At the r2SCAN meta-GGA level, a free-standing 1.3 nm thick (110) film of Al3Sc (Pm-3m) (9 atomic layers, both faces Al-terminated, with 4.2 F atoms/nm² adsorbed in an ordered layer on the top face) (remark: not checked against measurements) shows an adsorption energy per F atom relative to ½ F₂ (negative = bound, no ZPE) of -4.71 eV.
According to HSE06 hybrid DFT, a defect pair of a missing In atom and Ga-site Sn (v_In–Sn_Ga) in monoclinic IGZO (P2/m) (with its cations ordered, on the In site with 6 O neighbours at a mean 2.19 Å, net spin 1 μB at charge -1 and 0 μB at charge -2) (remark: the same atoms are lower as another defect; from an extrapolated curve; such barriers missed their lab check, and real ones can be far lower) has a Marcus barrier for conduction-band electron capture by the -1 charge state of 0.10 eV, an E_b,p (classical, CC diagram, q = -2 before capture) of 0.01 eV and a Marcus barrier for hole capture in charge state -2 of 0.00 eV.
At the r2SCAN+rVV10 level, the reaction O-H* + Si2Cl6 → O-Si(SiCl3)Cl2* + HCl (first ligand exchange; SiCl3 = trichlorosilyl) on dried amorphous SiO2, with strained, exposed Si and 1.4 free OH per nm² (1.45 nm² cell) (remark: not checked against measurements; may bind too strongly, as part of the slab is held; one patch of a glass that a learned potential made) shows an energy change on reactant adsorption (adsorbed minus separated) of -0.77 eV.
At the optB88-vdW//rev-vdW-DF2 level, the reaction Si2Cl6* → 2 SiCl3* on Si-terminated CoSi2(111) precovered with 8.1 Cl per nm² (1.12 nm² cell) (remark: the same calculation in rev-vdW-DF2 missed its lab check on clean surfaces' barriers; the barrier may be too high, as the path starts above the reactants' lowest state; the layer rearranges into a higher form than its reference, and a lower one may exist; only an estimate, as no saddle converged; the clean surface's value is doubtful; further bonds break past the saddle) shows a ΔΔE_TS (covered − clean, each vs. gas phase) of 4.42 eV.
At the DFT (PBEsol) level, the Si adatom on single-layer 1T-PtS₂ (remark: the same calculation in r2SCAN+rVV10 missed its lab check on barriers) shows a surface migration energy by the hopping mechanism, easiest direction of 0.282 eV.
At the PBEsol ΔSCF on HSE06 geometries level, an N atom (bonded to 3 Ga at 1.87 to 1.90 Å; 2.0 Å from the defect's centre; 4.1 Å into the GaN from the interface at the Ga face (0001) of GaN) at a Ga vacancy (charge +3; 3.4 Å into the GaN from the interface at the Ga face (0001) of GaN) in a stack of Al₂O₃/GaN(0001) interface (remark: atoms' shifts narrowly missed their lab check; one small model of the interface; the glass has partly ordered; includes a wider rearrangement of the stack; atoms move off their sites) shows a N 1s core-level shift relative to the same atom in the defect-free structure of -0.63 eV, a N 1s initial-state shift referenced to the same atom without the defect of -0.15 eV and a final-state relaxation contribution to the N 1s BE shift vs. the same atom with no defect of -0.48 eV.
At the r2SCAN meta-GGA level, charge-compensated In-doped tetragonal HfO₂ (P42/nmc) with In on 6.25% of cation sites and vacancies on 1.56% of O sites (clamped to the polar phase's (111) plane at -2% biaxial strain, in its own lowest orientation, one quasi-random Hf30In2O63 cell) (remark: the same calculation in r2SCAN+rVV10 missed its lab check; the tetragonal cell is distorted, and is tetragonal only on average) shows an energy relative to the polar o-phase (Pca2_1) film of 9.6 meV per formula unit.
According to r2SCAN on HSE06 geometries, B on Si's site next to interstitial H in HfSiO4 (I41/amd) (charge +1, spin 1/2, about C1 symmetry, nucleus: Si with 4 O at 1.62 to 1.63 Å, 3.2 Å from the atom with the most spin) (remark: the isotropic part lacks core polarization) has a ²⁹Si isotropic hyperfine coupling constant of 1.84 MHz and a silicon-29 dipolar hyperfine coupling constant (A∥ − A_iso)/2 of -0.32 MHz.